Formula & System & Functional & Remark & Result \\
\hline
wurtzite AlN (0001) slab model (space group P63mc, 10 cation layers, no substrate) & 2×2 cell, with 3 × (F⁻ added on the positive face and H⁺ added on the negative face) per 33 Å² cell & r²SCAN on r²SCAN+rVV10 geometries & not checked against measurements & surface energy σ (mean of both faces, relative to the crystal and free HF at 0 K) -0.08 J/m²; energy above the bulk hexagonal wurtzite phase (P63mc) plus free HF at 0 K -8.4 meV per cation; E(products) − E(reactants) per pair of charges put on the faces when the bare slab takes up HF -5.628 eV \\
tungsten silicide & (3 2 -1) surface, C11b structure, unreconstructed, vicinal to (110), lowest-energy edge termination in PBEsol at midway chemical potentials, whose least coordinated atom is Si with 5 neighbours, stoichiometric & r²SCAN+rVV10 on rescaled PBEsol geometries & not checked against measurements & surface energy σ 2.78 J/m² \\